{"compound": "HfSnSi2O8", "space_group": "I-4", "method": "PBE", "remark": "doubtful: it includes the strain energy of another functional's geometry", "E_form [eV atom⁻¹]": -2.57}
{"compound": "AlAs₅In₄NSc", "space_group": "P3m1", "method": "PET-MAD-S 1.6 (machine-learned potential)", "E_form [eV atom⁻¹]": -0.43}